First-principles data

| compound | space group | theory | N(E) within ~0.2 eV of EF [states/eV per atom] | mean Fermi velocity ⟨vF⟩ [10⁵ m/s] | largest single-site spin moment (m_max) [μB] |
|---|---|---|---|---|---|
| hexagonal iron monosilicide | P63/mmc | GGA-PBE | 0.739 | 3.702 | 0.880 |